We ran r2SCAN+U on the (111) surface plane of K6Co2O5 [P42/mnm, tetragonal] (K2O termination above K, from the bulk band edges) and found that its EA is -0.09 eV. We ran DFT-HSE06 on the (0001) surface plane of 1T-platinum disulfide (S termination above Pt, from the bulk band edges) and found that its EA is 4.78 eV. We ran DFT-HSE06 on the (101) surface of SrCu2(SeO3)2Cl2 [P21] (ending in Cl over CuCl, SeO and SrO, from the bulk band edges) and found that its EA is 4.87 eV. When the (01-1) surface plane of CoSeO4·5H2O [P-1, triclinic] (H (out of OH3) termination above H (out of OH), O, half a plane of O, H, H, half a plane of O, O (out of OH), SeH, OH2 (out of OH3) and H, from the bulk band edges) is calculated with DFT-HSE06, the EA is 2.39 eV. We ran DFT-HSE06 on the (110) surface plane of AgCd2AlSe4 [I-42m, tetragonal] (Se termination above 2 Cd, from the bulk band edges) and found that its EA is 4.49 eV. When the (100) surface of Zn2Ge2AsP3 [C2] (ending in half a plane of AsP over ZnGe, from the bulk band edges) is calculated with DFT-HSE06, the EA is 3.83 eV. We ran DFT-r2SCAN on the (001) surface plane of Rb2KScF6 [I4/m, tetragonal] (half a plane of Rb termination above F, from the bulk band edges) and found that its EA is -0.71 eV. When the (010) surface of Cu2ZnSiS4 [Pc] (ending in CuZnS2 over SiS, from the bulk band edges) is calculated with DFT-r2SCAN, the EA is 3.25 eV. We ran r2SCAN+U on the (010) surface plane of beta-manganese tetraborate (O termination above 2 B, Mn, 4 O and 2 O, from the bulk band edges) and found that its EA is 0.79 eV. We ran DFT-HSE06 on the (001) surface plane of MnAlF5 [Cmcm, orthorhombic] (half a plane of AlF termination above 2 F, from the bulk band edges) and found that its EA is 3.77 eV. When the (112) surface plane of potassium tetrafluoroargentate(III) [I4/mcm, tetragonal] (F termination above 2 F, from the bulk band edges) is calculated with DFT-r2SCAN, the EA is 6.49 eV. We ran DFT-HSE06 on the (110) surface plane of Ga2TeS2 [I41md, tetragonal] (Ga termination above half a plane of S and Te, from the bulk band edges) and found that its EA is 3.07 eV.